ωB97M-V//PBE0-D3(BJ) predicts that the gas-phase reaction Hf(NMe2)4(NCMe) → Hf(NMe2)4 + MeCN (NCMe: acetonitrile) (remark: not checked against measurements) has a bond strength as the dissociation enthalpy at T = 298 K of 28.0 kJ mol⁻¹, a Gibbs free energy change of the reaction at 298 K and 1 bar of -16 kJ mol⁻¹, a Gibbs free energy change of the reaction at 500 K and 1 bar of -48 kJ mol⁻¹ and a Gibbs free energy change of the reaction at 700 K and 1 bar of -79 kJ mol⁻¹.
ωB97M(2)//PBE0-D3(BJ) predicts that the gas-phase reaction Zr(NMe2)(OiPr)3 → Zr(OiPr)3 + NMe2 (remark: not checked against measurements) has a bond strength as the dissociation enthalpy at T = 298 K of 358.5 kJ mol⁻¹.
ωB97M-V//PBE0-D3(BJ) gives the gas-phase reaction MoCl5(NEt2) → MoCl5 + NEt2 (remark: not checked against measurements; unsure, as CCSD(T) disagrees; spin-contaminated) a bond strength as the dissociation enthalpy at T = 298 K of 106.0 kJ mol⁻¹, a Gibbs free energy change of the reaction at 298 K and 1 bar of 47 kJ mol⁻¹, a Gibbs free energy change of the reaction at 500 K and 1 bar of 7 kJ mol⁻¹ and a Gibbs free energy change of the reaction at 700 K and 1 bar of -32 kJ mol⁻¹.
ωB97M-V//PBE0-D3(BJ) predicts that the gas-phase reaction WCl5(NMe2) → WCl5 + NMe2 (remark: not checked against measurements; unsure, as CCSD(T) disagrees; spin-orbit coupling is treated only roughly) has a bond strength as the dissociation enthalpy at T = 298 K of 180.9 kJ mol⁻¹, a Gibbs free energy change of the reaction at 298 K and 1 bar of 126 kJ mol⁻¹, a Gibbs free energy change of the reaction at 500 K and 1 bar of 89 kJ mol⁻¹ and a Gibbs free energy change of the reaction at 700 K and 1 bar of 53 kJ mol⁻¹.
ωB97M(2)//PBE0-D3(BJ) gives the gas-phase reaction WPhF5 → WF5 + Ph (remark: not checked against measurements) a bond strength as the dissociation enthalpy at T = 298 K of 249.9 kJ mol⁻¹.
ωB97M-V//PBE0-D3(BJ) predicts that the gas-phase reaction SnF4(NH3) → SnF4 + NH3 (remark: not checked against measurements) has a bond strength as the dissociation enthalpy at T = 298 K of 115.4 kJ mol⁻¹, a Gibbs free energy change of the reaction at 298 K and 1 bar of 75 kJ mol⁻¹, a Gibbs free energy change of the reaction at 500 K and 1 bar of 48 kJ mol⁻¹ and a Gibbs free energy change of the reaction at 700 K and 1 bar of 20 kJ mol⁻¹.
ωB97M-V//PBE0-D3(BJ) in PySCF predicts that the gas-phase reaction LaCl3(NMe3) → LaCl3 + NMe3 (remark: not checked against measurements) has a bond strength as the dissociation enthalpy at T = 298 K of 145.1 kJ mol⁻¹.
ωB97M(2)//PBE0-D3(BJ) predicts that the gas-phase reaction Co(CO)2(NO)(SMe2) → Co(CO)2(NO) + Me2S (remark: this method missed its lab check) has a bond strength as the dissociation enthalpy at T = 298 K of 173.8 kJ mol⁻¹.
PBE0-D3(BJ) predicts that the gas-phase reaction GaH2(OiPr) → GaH2 + OiPr (remark: not checked against measurements) has a bond strength as the dissociation enthalpy at T = 298 K of 380.5 kJ mol⁻¹ and a ΔrS(298 K, 1 bar) of 166 J/(mol K).
CCSD(T)//PBE0-D3(BJ) gives the gas-phase reaction ZnH(NEt2) → Zn(NEt2) + H a bond strength as the dissociation enthalpy at T = 298 K of 352.5 kJ mol⁻¹.
ωB97M-V//PBE0-D3(BJ) gives the gas-phase reaction Ru(C6H6)(C4H6) → Ru(C6H6) + butadiene (C4H6: butadiene) (remark: not checked against measurements; unsure, as CCSD(T) disagrees) a bond strength as the dissociation enthalpy at T = 298 K of 332.0 kJ mol⁻¹, a Gibbs free energy change of the reaction at 298 K and 1 bar of 273 kJ mol⁻¹, a Gibbs free energy change of the reaction at 500 K and 1 bar of 231 kJ mol⁻¹ and a Gibbs free energy change of the reaction at 700 K and 1 bar of 191 kJ mol⁻¹.
ωB97M-V//PBE0-D3(BJ) predicts that the gas-phase reaction CoCp(CO)(NMe3) → CoCp(NMe3) + CO (remark: this method missed its lab check; a ground state's spin is unsure) has a bond strength as the dissociation enthalpy at T = 298 K of 101.4 kJ mol⁻¹, a Gibbs free energy change of the reaction at 298 K and 1 bar of 57 kJ mol⁻¹, a Gibbs free energy change of the reaction at 500 K and 1 bar of 26 kJ mol⁻¹ and a Gibbs free energy change of the reaction at 700 K and 1 bar of -4 kJ mol⁻¹.
ωB97M-V//PBE0-D3(BJ) predicts that the gas-phase reaction InH2(OH) → InH(OH) + H (remark: not checked against measurements) has a bond strength as the dissociation enthalpy at T = 298 K of 294.1 kJ mol⁻¹, a Gibbs free energy change of the reaction at 298 K and 1 bar of 260 kJ mol⁻¹, a Gibbs free energy change of the reaction at 500 K and 1 bar of 236 kJ mol⁻¹ and a Gibbs free energy change of the reaction at 700 K and 1 bar of 212 kJ mol⁻¹.
CCSD(T)//PBE0-D3(BJ) gives the gas-phase reaction AsCl2I → AsCl2 + I a bond strength as the dissociation enthalpy at T = 298 K of 183.1 kJ mol⁻¹.
ωB97M-V//PBE0-D3(BJ) gives the gas-phase reaction AsH2(OMe) → AsH2 + OMe (remark: not checked against measurements) a bond strength as the dissociation enthalpy at T = 298 K of 271.1 kJ mol⁻¹, a Gibbs free energy change of the reaction at 298 K and 1 bar of 223 kJ mol⁻¹, a Gibbs free energy change of the reaction at 500 K and 1 bar of 189 kJ mol⁻¹ and a Gibbs free energy change of the reaction at 700 K and 1 bar of 157 kJ mol⁻¹.
PBE0-D3(BJ) gives the gas-phase reaction Ge(iBu)4 → Ge(iBu)3 + iBu a bond strength as the dissociation enthalpy at T = 298 K of 311.7 kJ mol⁻¹ and a ΔrS(298 K, 1 bar) of 236 J/(mol K).